DFT results

HSE06 predicts that the (100) surface of SrAg2GaSi (space group I4mm) (4.4 Å film) has a computed band gap of 0.00 eV. r2SCAN predicts that an indium atom occupying a silicon lattice site (4-fold site) in Zr₂NiSi₂ (space group C2/m, No. 12) (1 out of 12) has a lattice parameter a of 9.801 Å, a b-axis length of 3.934 Å, a cell length c of 9.573 Å, an avg. dopant–NN distance (4 neighbors) of 2.544 Å and a volume change per atom of 2.134 %. r2SCAN gives a silver atom occupying an iridium lattice site (site 1 of 3) in Ir₅Al (space group Cmmm, No. 65) (1 out of 30) a density of states within about 0.4 eV of the Fermi energy of 0.831 states/eV per atom. r2SCAN+rVV10 gives the neutral barium vacancy in BaAlSiF (space group P4/nmm, No. 129) (32-atom simulation cell) a computed highest occupied to lowest unoccupied eigenvalue gap of 0.000 eV. HSE06 predicts that Cs3GaP2 (space group P21/c) has a computed largest eigenvalue gap in the neighborhood of the Fermi level of 1.706 eV and a computed highest occupied to lowest unoccupied eigenvalue gap of 1.706 eV. LDA gives the neutral selenium self-interstitial in CsKSeF₆ (space group P312, No. 149) (27-atom supercell, referenced to the pure elements) (remark: doubtful: it includes the strain energy of another functional's geometry) a formation energy E_f of 3.29 eV. r2SCAN gives the (010) surface of CsSnF3 (space group Pnma) (4.5 Å film) an electron affinity χ of 0.95 eV. PBEsol predicts that a (001)-oriented WPt₈ surface (space group I4/mmm, No. 139) (5.8 Å slab) has a density of states within about 0.2 eV of the Fermi energy of 1.092 states/eV per atom. HSE06 gives a (001)-oriented Sc₃Se₂S surface (space group Immm, No. 71) (11.4 Å slab) a work function of 3.03 eV. r2SCAN+SOC gives L12 Pt₃Sn a density of states within about 0.4 eV of the Fermi energy of 0.331 states/eV per atom. OFR2 gives a neutral boron interstitial in ScHf₆N₈ (space group Fm3̄m, No. 225) (60-atom supercell, referenced to the pure elements) (remark: doubtful: it includes the strain energy of another functional's geometry) a formation energy E_f of 0.94 eV. HSE06 predicts that a silicon atom occupying an aluminum lattice site (site 1 of 2) in defect chalcopyrite HgAl₂S₄ (1 out of 10) has a ΔE_sub of 2.86 eV. r2SCAN gives LaScPt₂ (space group P4/mmm, No. 123) a lattice parameter a of 3.435 Å, a cell length c of 7.079 Å, a calculated density of 11.41 g/cc, a mean distance to the closest neighbouring atom of 2.929 Å and an average distance from La to its 14 nearest neighbors of 3.306 Å. HSE06 gives the neutral gallium vacancy (site 3 of 5) in InGa₅Al₂P₈ (space group Pm, No. 6) (32-atom supercell, referenced to the pure elements) (remark: doubtful: it includes the strain energy of another functional's geometry) a formation energy E_f of 5.28 eV. PBEsol predicts that a slab model of the (110) surface of YMnAu₄ (thickness ~8 Å, Ag replacing the outermost Au atoms) has a mean distance to the closest neighbouring atom of 2.780 Å, a thickness between the outermost atoms of 5.302 Å and a shortest interatomic distance between a substituted site and the remainder of the film of 2.760 Å. BLYP predicts that a selenium atom occupying a ruthenium lattice site in B20 RuGe (space group P2₁3, No. 198) (1 out of 16) (remark: doubtful: it includes the strain energy of another functional's geometry) has a ΔE_sub of 2.71 eV.